{"formula": "H interstitial in an amorphous Sn-Zn mixed oxide (Sn:Zn = 1:2 by moles of metal)", "case": "S6 (154-atom structural model)", "xc": "DD-PBE0", "remark": "a learned potential made the glass; the activation energy is too high, to judge by measurements on In-Ga-Zn oxides", "effective long-range hopping barrier with the deepest site as energy zero, charge +1 [eV]": 1.34}
{"formula": "H interstitial in an amorphous In-Ge mixed oxide (In:Ge = 5:1 by moles of metal)", "case": "S4 (155-atom structural model)", "xc": "HSE06 (relaxed in HSE06)", "remark": "a learned potential made the glass; the activation energy is too high, to judge by measurements on In-Ga-Zn oxides", "effective long-range hopping barrier with the deepest site as energy zero, charge +1 [eV]": 1.21}
{"formula": "H interstitial in an amorphous In-W mixed oxide (In:W = 14:1 by moles of metal)", "case": "S6 (156-atom structural model)", "xc": "HSE06 (relaxed in HSE06)", "remark": "a learned potential made the glass; the activation energy is too high, to judge by measurements on In-Ga-Zn oxides; the highest saddle's energy is only estimated", "effective long-range hopping barrier with the deepest site as energy zero, charge +1 [eV]": 1.50}
{"formula": "H interstitial in 1:1:1 (In:Sn:Zn) amorphous In-Sn-Zn oxide", "case": "S2 (150-atom structural model)", "xc": "r2SCAN meta-GGA", "remark": "a learned potential made the glass; the activation energy is too high, to judge by measurements on In-Ga-Zn oxides", "effective long-range hopping barrier with the deepest site as energy zero, charge +1 [eV]": 1.43}
{"formula": "interstitial H in amorphous In-Ga-Zn oxide (In:Ga:Zn = 1:2:1)", "case": "171-atom sample no. 8", "xc": "HSE06 hybrid DFT", "remark": "a learned potential made the glass; the activation energy is too high, to judge by measurements", "effective long-range hopping barrier with the deepest site as energy zero, charge +1 [eV]": 1.50}